Simulation summary

Calculations on BF$_{3}$ on the (0001) face of low-quartz SiO$_{2}$ bearing 9.7 geminal silanol groups per nm² (molecularly adsorbed at 0.70 per nm²) with r2SCAN+rVV10 yield a deformation energy of the substrate of 0.46 eV, an adsorbate deformation energy of 1.06 eV, an interaction energy of adsorbate and substrate frozen in their adsorbed geometries of -2.18 eV, an E$_{ads}$,nl (nonlocal dispersion part of the adsorption energy) of -0.17 eV, a ΔZPE of adsorption of 0.03 eV and a highest-frequency harmonic mode of the adsorbate of 1279 cm^-1.
With r2SCAN+rVV10, we obtain for SnF4 adsorbed on hydroxylated α-Al2O3(0001), with 15.3 bridging OH per nm² (coverage 0.73 per nm², intact) (remark: at best metastable, as a reacted form is lower in r2SCAN+rVV10; a bond of the surface opens) a deformation energy of the substrate of 1.90 eV, an adsorbate deformation energy of 1.97 eV, an interaction energy of adsorbate and substrate frozen in their adsorbed geometries of -6.18 eV, an E$_{ads}$,nl (nonlocal dispersion part of the adsorption energy) of -0.34 eV, a ΔZPE of adsorption of 0.04 eV and a highest-frequency harmonic mode of the adsorbate of 625 cm^-1.